First-principles data

| Crystal | Space group | System | Functional | Remark | Result |
|---|---|---|---|---|---|
| Co12Nb3W | P4/mmm | - | revPBE | doubtful: it includes the strain energy of another functional's geometry | formation energy -0.13 eV/atom |
| BiFe2O6Ti | R3 | -2.4% [0001] uniaxial strain | PBE | - | density of states within about 0.2 eV of the Fermi level 0.726 states/eV per atom; largest spin moment on one atom 3.496 μB |
| TaNbO5 | C2/m | C2/m order with 0% unlike pairs | r2SCAN | - | volume 17.4 Å³/atom |
| Heusler AlRu2Ta | - | under 5 GPa pressure | PBE | without LO-TO splitting | highest zone-center phonon frequency 306 cm-1 |